PBE+D3(BJ) gives monoclinic AsGaIn2Sb2 (space group Cm, no. 8) (remark: doubtful: it includes the strain energy of another functional's geometry) a formation energy of -0.12 eV per atom.